First-principles data

| Compound | Space group | Theory | Result |
|---|---|---|---|
| LaZn$_{2}$Sb$_{2}$ | No. 63 | r²SCAN | ⟨ε$_{2}$^inter⟩ (800–2500 nm) 25 |
| FrRa$_{2}$Zn$_{2}$F$_{9}$ | No. 160 | r²SCAN | mean Bader charge on francium atoms 0.94 e; mean Bader charge on radium atoms 1.77 e; mean Bader charge on zinc atoms 1.49 e; mean Bader charge on fluorine atoms -0.83 e |